First-principles data

PBEsol gives neutral indium on the titanium site (In_Ti) in ordered Zr0.8Ti0.2In (space group P4/mmm, No. 123) (relative to the pure elements, supercell of 40 atoms) a defect formation energy of 0.72 eV.

PBEsol+D3 predicts that neutral boron on the arsenic site (B_As) in Ga2AlBAs4 (space group P-42m, No. 111) (relative to the pure elements, supercell of 64 atoms) (remark: doubtful: it includes the strain energy of another functional's geometry) has a defect formation energy of 2.48 eV.

rev-vdW-DF2 gives neutral zirconium on the iridium site (Zr_Ir) in Zr4IrGa (space group P4/mcc, No. 124) (relative to the pure elements, supercell of 24 atoms) (remark: doubtful: it includes the strain energy of another functional's geometry) a defect formation energy of 2.84 eV.

PET-OMAD-S (machine-learned potential) predicts that a neutral indium self-interstitial (In_i) in Ca2CoIn8 (space group P4/mmm, No. 123) (relative to the pure elements, supercell of 33 atoms) has a defect formation energy of 1.51 eV.

HSE06 predicts that a neutral fluorine self-interstitial (F_i) in MgV2O2F6 (space group C2, No. 5) (relative to the pure elements, supercell of 33 atoms) (remark: doubtful: it includes the strain energy of another functional's geometry) has a defect formation energy of -1.33 eV.

r2SCAN+SOC gives a neutral barium vacancy (V_Ba) in Ba2Sr3InGa5 (space group P-6m2, No. 187) (relative to the pure elements, supercell of 33 atoms) (remark: doubtful: it includes the strain energy of another functional's geometry) a defect formation energy of 1.32 eV.

LDA gives neutral oxygen at an interstitial site (O_i) in Zr2Co2Al (space group P4/mbm, No. 127) (relative to the pure elements, supercell of 30 atoms) (remark: doubtful: it includes the strain energy of another functional's geometry) a defect formation energy of -3.80 eV.

PBEsol gives a neutral Cd-on-Zn antisite (site 2 of 2) in CdHgZn2S4 (space group Pm) (32-atom cell, from the pure elements) a defect formation energy of 0.26 eV.

SevenNet-0 (machine-learned potential) gives a neutral germanium vacancy (V_Ge) (site 2 of 5) in ordered Ge0.9375Si0.0625 (space group Fmm2, No. 42) (32-atom supercell, Ge-rich conditions) a defect formation energy of 1.10 eV.

r2SCAN+rVV10 predicts that a neutral lanthanum self-interstitial (La_i) in La3FeGa3Ge2 (space group P31m, No. 157) (relative to the pure elements, supercell of 27 atoms) (remark: doubtful: it includes the strain energy of another functional's geometry) has a defect formation energy of 1.96 eV.

r2SCAN predicts that a neutral vanadium self-interstitial in RbVP2S7 (space group C2, No. 5) (relative to the pure elements, supercell of 33 atoms) (remark: doubtful: a label or description may not fit the structure that was computed) has a defect formation energy of -0.05 eV.

PBEsol gives a neutral germanium vacancy (V_Ge) (next to 2 Ge, 1 Mo and 5 Pt) in MoPt2Ge3 (space group Pmc21, No. 26) (relative to the pure elements, supercell of 24 atoms) a defect formation energy of 2.63 eV.

PBEsol predicts that a neutral germanium vacancy (V_Ge) (site 1 of 2) in GeSi2 (space group P2/m, No. 10) (48-atom supercell, Ge-rich conditions) has a defect formation energy of 3.23 eV.

MACE-MPA-0 (machine-learned potential) predicts that a neutral arsenic vacancy (V_As) (next to 3 Au and 6 Ca) in CaAuAs (space group P31m, No. 157) (relative to the pure elements, supercell of 27 atoms) has a defect formation energy of 1.70 eV.

PET-OMat-S (machine-learned potential) predicts that a neutral tungsten vacancy (Vac_W) (site 2 of 3) in VW3N4 (space group Pmm2, No. 25) (relative to the pure elements, supercell of 32 atoms) has a defect formation energy of -1.44 eV.

PBEsol predicts that a neutral arsenic vacancy (V_As) in Ca2Rh3As (space group R-3m, No. 166) (relative to the pure elements, supercell of 24 atoms) has a defect formation energy of 3.98 eV.